{"compound": "InTiSeBr5 (001)", "space_group": "P2", "method": "the study of adsorption in HSE06+D4 (starting from r2SCAN+rVV10's structures)", "adsorption energy of H by HSE06+D4 [eV]": -0.41}
{"compound": "Cd2ZnTeO6 (001)", "space_group": "P2_1/c", "method": "the study of adsorption in HSE06+D4 (starting from r2SCAN's structures)", "adsorption energy of H by HSE06+D4 [eV]": 0.02}